First-principles data

We ran transition-state theory on HSE06-D3(BJ)//r2SCAN+rVV10 with a CCSD(T) cluster correction on the reaction Si3H8(g) → Si2H5* + SiH3* (dissociative adsorption) at the two atoms of the upper terrace's last dimer (bare Si and bare Si) on Si(001)-(2×1) with SB steps having rebonded edges and H passivation away from the reaction site (4.73 nm² supercell) (remark: r2SCAN+rVV10 missed its lab check on barriers) and found that its log10 of the rate of crossing the barrier in s⁻¹ (from the gas at 1 Torr, per free site, 400 °C) is -1.7, its log10 of the rate of crossing the barrier in s⁻¹ (from the gas at 1 Torr, per free site, 600 °C) is -1.1, its log10 of the rate of crossing the barrier in s⁻¹ (from the gas at 1 Torr, per free site, 800 °C) is -0.7 and its log10 of the rate of crossing the barrier in s⁻¹ (from the gas at 1 Torr, per free site, 1000 °C) is -0.4.